Computed values

1. orthorhombic Y$_{2}$ScRuGa$_{3}$Ge$_{2}$ (#38): r2SCAN phonon cutoff energy 30 meV
2. L12 TaRh$_{3}$: PBEsol + spin-orbit coupling phonon cutoff energy 33 meV
3. Zn4TeSe3 (P-43m), electrons: PBEsol on HSE06 bands phonon cutoff energy 30 meV
4. tetragonal ordered ScRh$_{2}$In$_{0.5}$Ga$_{0.5}$ (#123): r2SCAN phonon cutoff energy 37 meV
5. Ho5S7 (C2/m): r2SCAN phonon cutoff energy 44 meV
6. 2H-ZnSe, conduction-band electrons: PBEsol on HSE06 bands phonon cutoff energy 31 meV
7. tetragonal Ta$_{2}$Co (#140): r2SCAN phonon cutoff energy 41 meV
8. anti-NiAs-type NbN: r2SCAN phonon cutoff energy 82 meV
9. tetragonal Ta$_{5}$Se$_{2}$ (#139): PBEsol + spin-orbit coupling phonon cutoff energy 27 meV
10. orthorhombic LaPtGe$_{2}$ (#63): r2SCAN phonon cutoff energy 29 meV
11. HfGeSe (P4/nmm): r2SCAN phonon cutoff energy 30 meV
12. tetragonal YCu$_{2}$Ge$_{2}$ (#139): r2SCAN phonon cutoff energy 34 meV
13. orthorhombic CaPdIn (#62): r2SCAN phonon cutoff energy 24 meV
14. tetragonal Pd$_{5}$SnSi (#123): PBEsol + spin-orbit coupling phonon cutoff energy 46 meV
15. tetragonal LaIrIn$_{5}$ (#123): PBEsol + spin-orbit coupling phonon cutoff energy 23 meV
16. rhombohedral Y$_{8}$C$_{3}$OSe$_{4}$ (#166): r2SCAN phonon cutoff energy 60 meV
17. hexagonal B₂Ru₃Tb (P6/mmm): r2SCAN phonon cutoff energy 87 meV
18. rhombohedral YOF (R-3m), holes: PBEsol on HSE06 bands (remark: At their thermal speed the carriers would travel less than 0.5 nm between collisions, so transport in bands, which the calculation assumes, doesn't hold) phonon cutoff energy 75 meV
19. hexagonal YV$_{6}$Ge$_{6}$ (#191): r2SCAN phonon cutoff energy 43 meV
20. MnP-type NiSi (#62): r2SCAN phonon cutoff energy 51 meV
21. cubic ordered Cd$_{0.75}$Zn$_{0.25}$Te (#215), mobile holes (h⁺): PBEsol on HSE06 bands + spin-orbit coupling phonon cutoff energy 23 meV
22. tetragonal ordered Hf$_{0.5}$Ti$_{0.5}$N (#141): PBEsol + spin-orbit coupling phonon cutoff energy 79 meV
23. orthorhombic HfZnGaAl (#47): PBEsol + spin-orbit coupling phonon cutoff energy 40 meV
24. monoclinic CrP$_{2}$ (#12): r2SCAN phonon cutoff energy 65 meV